## monoclinic TaRbSCl4 (C2, no. 5)
PBEsol+SOC results
computed E_g (direct): 2.387 eV

## CsH2I (Pmmn), +1.6% biaxial strain in the (001) plane
evGW@r²SCAN results
computed E_g (direct): 7.963 eV